[transition-state theory on r2SCAN+rVV10] amorphous SiO2 with 4.1 OH per nm², HfI4 adsorbed on a full inhibitor layer of butylphosphonic acid (bound by BuPO3H2 + OH* → PC4H10O3* + H2O; 3.4 per nm²), less one molecule per cell,, 1.45 nm² cell, gas at 10 Pa (remark: not checked against measurements; one patch of a glass that a learned potential made; the slab has a lower form; with estimated vibrations): base-10 logarithm of the equilibrium fractional coverage of the intact adsorbate at 250 °C, without reactions = 0.0
[transition-state theory on r2SCAN+rVV10] bare W(110), tetrakis(dimethylamido)hafnium adsorbed on a full inhibitor layer of aniline (bound by aniline → C6H6N* + ½ H2; 2.0 per nm²), less one molecule per cell,, 1.48 nm² cell, gas at 10 Pa (remark: not checked against measurements; with estimated vibrations): base-10 logarithm of the equilibrium fractional coverage of the intact adsorbate at 250 °C, without reactions = 0.0